Computed values

α-cristobalite SiO2(101) surface with 4.9 single silanol groups per nm², Cl atom (in C2H5Cl3Mo; bonded to Mo; one of 2 alike) of the adsorbed product of the step O-MoCl4* + BEt3 → O-MoEtCl3* + BEt2Cl (earlier: MoCl5 binds at O-H and loses Cl as HCl), coverage 0.61 per nm² / r2SCAN ΔSCF on r2SCAN+rVV10 geometries (remark: its lab check passed, but had no case like this; the product may have lower forms) / Cl 2p3/2 core ionization energy (relative to the vacuum level of the surface with no adsorbate, calibrated using one experimental peak) 204.78 eV
amorphous InGaZnO4 (cooled at 270 K/ps), Ga atom (bonded to 4 O; 3.87 Å from the defect) at an O vacancy holding two H (charge +2; as one H on metal and a hydroxyl; the missing O was bonded to 1 In, 1 Ga and 2 Zn; nearest metals Ga at 1.8 Å, In at 2.1 Å, Zn at 2.4 Å, Zn at 2.5 Å and In at 3.5 Å) / r2SCAN (remark: such values missed their lab check; a learned potential made the glass) / ⁷¹Ga C_Q 10.6 MHz / η (EFG) 0.73